Calculated properties

formula & space group & method & result \\
\hline
Ag6MgCa & Pmm2 & r²SCAN & shortest Ag–Ag distance 2.83 Å; nearest-neighbour bond length d(Mg–Ag) 2.92 Å; nearest-neighbour bond length d(Ca–Ag) 3.02 Å \\
ScTaGe & P4/nmm & r²SCAN & nearest-neighbour bond length d(Ta–Ge) 2.77 Å; nearest-neighbour bond length d(Sc–Ge) 2.84 Å \\
Np3Ba4S10 & I4/mmm & r²SCAN+rVV10 & nearest-neighbour bond length d(Np–S) 2.61 Å; nearest-neighbour bond length d(Ba–S) 3.04 Å \\
CaK8Te6 & I-42m & r²SCAN+rVV10 & shortest Te–Te distance 3.05 Å; nearest-neighbour bond length d(Ca–Te) 3.13 Å; shortest K–K distance 3.50 Å \\
Co5Ni6Ir & Immm & r²SCAN & shortest Co–Co distance 2.43 Å; shortest Ni–Ni distance 2.44 Å; nearest-neighbour bond length d(Co–Ir) 2.51 Å \\
Sc3ZrC2Te2 & P3m1 & r²SCAN & nearest-neighbour bond length d(Sc–C) 2.36 Å; nearest-neighbour bond length d(Zr–C) 2.36 Å; nearest-neighbour bond length d(Sc–Te) 2.93 Å; nearest-neighbour bond length d(Zr–Te) 2.95 Å \\
C13H16O4S2 & P21 & r²SCAN+rVV10 & nearest-neighbour bond length d(C–H) 1.08 Å; shortest C–C distance 1.33 Å; nearest-neighbour bond length d(O–S) 1.45 Å \\
TaBa3N3Cl2 & P63cm & r²SCAN & nearest-neighbour bond length d(Ta–N) 1.91 Å; nearest-neighbour bond length d(Ba–N) 2.65 Å; shortest Cl–Cl distance 3.20 Å; nearest-neighbour bond length d(Ba–Cl) 3.21 Å \\
La2SiCl2 & R-3m & r²SCAN+rVV10 & nearest-neighbour bond length d(La–Cl) 2.96 Å; nearest-neighbour bond length d(La–Si) 3.05 Å \\
tetragonal Heusler SnFeRh2 & - & r²SCAN & nearest-neighbour bond length d(Rh–Fe) 2.71 Å; nearest-neighbour bond length d(Rh–Sn) 2.71 Å \\
In2MnNa2O6 & C2/m & r²SCAN+U & nearest-neighbour bond length d(Mn–O) 1.92 Å; nearest-neighbour bond length d(In–O) 2.17 Å; nearest-neighbour bond length d(Na–O) 2.35 Å \\
Hf4PN3 & P63/mmc & r²SCAN & nearest-neighbour bond length d(Hf–N) 2.23 Å; nearest-neighbour bond length d(Hf–P) 2.59 Å \\
GaRu5Ge4 & P4/mmm & r²SCAN & nearest-neighbour bond length d(Ru–Ge) 2.55 Å; nearest-neighbour bond length d(Ru–Ga) 2.63 Å \\
ordered In0.5Ga0.5 & C2/m & r²SCAN & shortest Ga–Ga distance 2.62 Å; nearest-neighbour bond length d(In–Ga) 2.86 Å \\
Ga2CaSb2 & R-3m & r²SCAN+rVV10 & shortest Ga–Ga distance 2.43 Å; nearest-neighbour bond length d(Ga–Sb) 2.69 Å; nearest-neighbour bond length d(Ca–Sb) 3.21 Å \\
Au8Ag3Pd & P-1 & r²SCAN & shortest Au–Au distance 2.85 Å; nearest-neighbour bond length d(Pd–Ag) 2.87 Å; nearest-neighbour bond length d(Ag–Au) 2.88 Å \\
Rb8Sb2S & Immm & r²SCAN+rVV10 & nearest-neighbour bond length d(Rb–S) 3.28 Å; shortest Rb–Rb distance 3.59 Å; nearest-neighbour bond length d(Rb–Sb) 3.73 Å \\
Ru2La5Te2 & Cmce & r²SCAN+rVV10 & nearest-neighbour bond length d(La–Ru) 2.88 Å; nearest-neighbour bond length d(La–Te) 3.36 Å \\
Pt2CoAl & I4/mmm & r²SCAN & nearest-neighbour bond length d(Pt–Al) 2.66 Å; nearest-neighbour bond length d(Pt–Co) 2.66 Å \\
Bi2SnZr6 & P-62m & r²SCAN & nearest-neighbour bond length d(Zr–Sn) 2.82 Å; nearest-neighbour bond length d(Zr–Bi) 2.96 Å \\
FeGdNaH6 & F-43m & r²SCAN & nearest-neighbour bond length d(Fe–H) 1.58 Å; nearest-neighbour bond length d(Gd–H) 2.42 Å; nearest-neighbour bond length d(Na–H) 2.42 Å \\
PdRh3Ba2Sb4 & P-4m2 & r²SCAN & nearest-neighbour bond length d(Rh–Sb) 2.67 Å; nearest-neighbour bond length d(Pd–Sb) 2.70 Å; nearest-neighbour bond length d(Ba–Rh) 3.52 Å \\
OsNa3O4 & P2/c & r²SCAN & nearest-neighbour bond length d(Os–O) 1.91 Å; nearest-neighbour bond length d(Na–O) 2.26 Å \\
C22H16N6O10Zn & P-1 & r²SCAN+rVV10 & nearest-neighbour bond length d(Zn–O) 2.06 Å \\